Calculated properties

* the reaction CH3NHCH2* → CH3NHCH* + H* on Ru(0001): r2SCAN+rVV10//rev-vdW-DF2 (remark: not checked against measurements) reaction energy (each species adsorbed separately) -0.25 eV
* reaction Co(tmeda)Cl2* → Co(CH3N(CH3)CH2CHN(CH3)CH3)Cl2* + H* on Si-terminated CoSi2(111), tmeda: tetramethylethylenediamine: r2SCAN+rVV10//rev-vdW-DF2 (remark: this method puts whole depositions too far uphill; a bond is so stretched that an adsorbate may be little more than its pieces) reaction energy (each species adsorbed separately) -0.29 eV
* the reaction Co(CH2CHCH2)* → Co(CH2CHCH)* + H* on Co/Si-terminated CoSi(100): RPBE//rev-vdW-DF2 (remark: this method puts whole depositions too far uphill) reaction energy (each species adsorbed separately) 0.56 eV
* the reaction Ta(N(CH3)2)(NH2)* → Ta(HN(CH3)2)(NH)* on N-terminated ε-TaN(10-11): RPBE//rev-vdW-DF2 (remark: this method puts whole depositions too far uphill) reaction energy (each species adsorbed separately) 0.19 eV
* CH3OH(a) → CH2OH(a) + H(a) on IrAl(110)-Al/Ir: RPBE//rev-vdW-DF2 (remark: not checked against measurements) reaction energy (each species adsorbed separately) -0.08 eV
* GaN(0001) with three OH and one H2O per four top-layer Ga atoms, one on each, etch step *Ga + *OH + HCl(g) → *Ga-Cl + H2O(g) (HCl turning OH into H2O), cell area 1.05 nm²: HSE06-D3(BJ)//r2SCAN+rVV10 (remark: not checked against measurements; the polar slab has an unscreened field; the surface is metastable, as it has a lower form) reaction energy (from the separated reactants to the separated products, at the best site found) -0.72 eV
* amorphous SiO2 with 4.1 OH per nm², reaction [C8H11O2Si]* + Ru(tmm)(CO)3 → [C8H11O2Si]Ru(tmm)(CO)2* + CO (Ru(tmm)(CO)3 = tricarbonyl(trimethylenemethane)ruthenium) at a full inhibitor layer of trimethoxy(phenyl)silane (bound by SiPh(OMe)3 + H* → SiC8H11O2* + CH4O; 2.1 per nm²), less one molecule per cell,, 1.45 nm² cell: HSE06-D3(BJ)//r2SCAN+rVV10 (remark: not checked against measurements; one patch of a glass that a learned potential made; the reference layer relaxed to a lower form; the separated products may be too high; the slab has a lower form) reaction energy (from the separated reactants to the separated products) 1.26 eV
* the reaction CH2CO* → CHCO* + H* on Rh(111): RPBE//rev-vdW-DF2 (remark: not checked against measurements) reaction energy (each species adsorbed separately) -0.26 eV
* CHCHCHCHCHCH(ads) → CHCHCHCH(ads) + C2H2(ads) on Mo(110): RPBE//rev-vdW-DF2 (remark: not checked against measurements) reaction energy (each species adsorbed separately) -1.09 eV
* amorphous HfO2 with 6.7 OH per nm², reaction [C4H10O3P]H* + Ru(EtCp)2 → [C4H10O3P]Ru(EtCp)* + EtCpH (Ru(EtCp)2 = bis(ethylcyclopentadienyl)ruthenium) at a full inhibitor layer of butylphosphonic acid (bound by BuPO3H2 + OH* → PC4H10O3* + H2O; 3.3 per nm²), 1.19 nm² cell: r2SCAN+rVV10 (remark: not checked against measurements; one patch of a glass that a learned potential made) reaction energy (from the separated reactants to the adsorbed products) 0.88 eV, reaction energy (from the separated reactants to the separated products) 1.79 eV
* loss of one Cl atom from adsorbed CH3Cl to the surface, forming CH3* and Cl*, on Si-terminated NbSi2(10-12): RPBE//rev-vdW-DF2 (remark: not checked against measurements) reaction energy (each species adsorbed separately) -1.76 eV
* the reaction SiH2Cl2* → SiH2Cl* + Cl* on Ni/Si-terminated NiSi(111) precovered with 2.6 Si per nm², 1.16 nm² cell: r2SCAN+rVV10//rev-vdW-DF2 (remark: not checked against measurements) reaction energy (each species adsorbed separately) -0.83 eV
* SiCl3* ⟶ SiCl2* + Cl* at the Ni-terminated (100) facet of δ-phase Ni2Si (lattice constants b < a < c): rev-vdW-DF2 (remark: not checked against measurements) reaction energy (each species adsorbed separately) -0.22 eV
* Si(001)-2×1 surface with a single subsurface Sn atom beneath the reactive site, otherwise clean, reaction Cl* + H* → HCl(g) (recombinative desorption) at the two atoms of one dimer (Si-Cl and Si-H), surface supercell of 2.36 nm²: HSE06-D3(BJ)//r2SCAN+rVV10 (remark: not checked against measurements) reaction energy (to the separated products) 2.79 eV, reaction energy (to the adsorbed products, before desorption) 2.48 eV, desorption energy of the gaseous product 0.31 eV
* the reaction MoF6* → MoF5* + F* on Si-terminated hexagonal MoSi2(10-11): RPBE//rev-vdW-DF2 (remark: this method puts whole depositions too far uphill; the surface itself rearranges) reaction energy (each species adsorbed separately) -0.50 eV
* bare W(110) slab, reaction MoF6 → MoF5* + F* at a full inhibitor layer of aniline (bound by aniline → C6H6N* + ½ H2; 2.0 per nm²), less one molecule per cell,, supercell area of 1.48 nm²: r2SCAN+rVV10 (remark: not checked against measurements; other bonds change too) reaction energy (from the separated reactants to the adsorbed products) -5.91 eV
* cleavage of adsorbed SiBrI2 into adsorbed SiI2 and one Br adatom on the Si-terminated (021) face of TiSi2 in the C49 structure (lattice constants ordered a < c < b): rev-vdW-DF2 (remark: not checked against measurements; the surface itself rearranges; an adsorbate has partly split) reaction energy (each species adsorbed separately) -0.50 eV
* Si0.5Ge0.5(100)-(2×1), with one H on each dimer atom, etch step (*Si)SiH3 + *Ge-H → *Si + *Ge + SiH4(g) (SiH4 leaving, with a neighbour's H; once the site has reacted with 2 H2), at the Si that starts bonded to H at 1.48, H at 1.48, H at 1.49 and Si at 2.35 Å, whose 2.35 Å bond breaks, 1.22 nm² cell: rev-vdW-DF2//r2SCAN+rVV10 (remark: r2SCAN+rVV10 missed its lab check on desorption; may include the relief of strain in an etched pit; one random arrangement of the alloy) reaction energy (to the separated products) 1.11 eV, desorption energy of the gaseous product 0.27 eV
* reaction Pt(MeCp)(CH3)2* → Pt(MeCp)(CH3)* + CH3* on Si-terminated PtSi(011) (axes b < a < c): r2SCAN+rVV10//rev-vdW-DF2 (remark: this method puts whole depositions too far uphill) reaction energy (each species adsorbed separately) -1.28 eV
* the reaction CH3CH2C(O)CHCCC* → CH3CHC(O)CHCCC* + H* on Ir(211): RPBE//rev-vdW-DF2 (remark: not checked against measurements) reaction energy (each species adsorbed separately) 0.07 eV
* bare Cu(111) slab, reaction RuCpEt(CO)2 → Ru(C5H5)Et(CO)* + CO* (RuCpEt(CO)2 = dicarbonyl(cyclopentadienyl)(ethyl)ruthenium), supercell area of 0.88 nm²: rev-vdW-DF2//r2SCAN+rVV10 (remark: not checked against measurements) reaction energy (from the separated reactants to the adsorbed products) -0.56 eV
* OH-terminated a-MoO3 (4.1 OH/nm²) as a model for molybdenum native oxide, reaction Hf(NMe2)4 → Hf(NMe2)3* + NMe2* (Hf(NMe2)4 = tetrakis(dimethylamido)hafnium) at a full inhibitor layer of acetic acid (bound by AcOH + OH* → C2H3O2* + H2O; 4.1 per nm²), less one molecule per cell,, supercell area of 1.46 nm²: optB88-vdW//r2SCAN+rVV10 (remark: not checked against measurements; a structure isn't fully relaxed; one patch of a glass that a learned potential made; other bonds change too; the reference layer relaxed to a lower form) reaction energy (from the separated reactants to the adsorbed products) -2.03 eV
* hydroxylated (0001) surface of α-Al2O3 with a bridging OH density of 15.3 nm⁻², reaction O-H* + O-SiH2Cl* → (O)2SiH2* + HCl (later ligand exchange; following O-H* + SiH2Cl2 → O-SiH2Cl* + HCl; the grafted Si is bonded to one O of the surface), surface supercell of 1.37 nm²: r2SCAN+rVV10 (remark: not checked against measurements) reaction energy (to the separated products) 0.82 eV, reaction energy (to the adsorbed products, before desorption) 0.45 eV, desorption energy of the gaseous product 0.37 eV
* reaction Al(N(CH3)2)(Cp)* → Al(N(CH3)2)* + (Cp)* on Al-terminated θ-CuAl2(001): RPBE//rev-vdW-DF2 (remark: this method puts whole depositions too far uphill) reaction energy (each species adsorbed separately) 0.21 eV